r2SCAN+rVV10 predicts that GeSbTe3 [P2_1/m] (remark: metallic, and in good metals electrons carry most of the heat) has a K/μ of 3.04, a longitudinal wave velocity of 2.75 km/s, a shear sound velocity of 1.31 km/s, a mean sound speed of 1.48 km/s, a Debye temperature θD of 141 K and an amorphous limit of the lattice thermal conductivity of 0.31 W/mK.

r2SCAN gives Cd4Al6MoO16 [I-43m] a Cd 4d orbital occupancy per atom of 9.9, an occupied Cd 4d band centre relative to the VBM of -5.92 eV, an Al 3p orbital occupancy per atom of 0.7, an occupied Al 3p band centre relative to the VBM of -2.77 eV, a Mo 4d orbital occupancy per atom of 3.4 and an occupied Mo 4d band centre relative to the VBM of -3.08 eV.